Compound	Case	Functional	Remark	Energy of the 5th of 5 peaks in the oxygen K-edge X-ray absorption spectrum [eV]
amorphous gallium zinc oxide with an atomic Ga:Zn ratio of 1:5	O atom (neighbours Ga at 1.77 Å (which has 3 O), Zn at 1.96 Å (4 O), Zn at 2.02 Å (4 O); 1.86 Å from the defect) at an O vacancy (charge +2; the missing O was bonded to 1 Ga and 2 Zn; nearest metals Zn at 2.0 Å, Ga at 2.0 Å, Zn at 2.5 Å, Zn at 3.2 Å and Ga at 3.2 Å), 1 eV broadening, energies calibrated against the measured ZnO peak	LAK with a full core hole on r2SCAN geometries	such values missed their lab check; a learned potential made the glass	546.1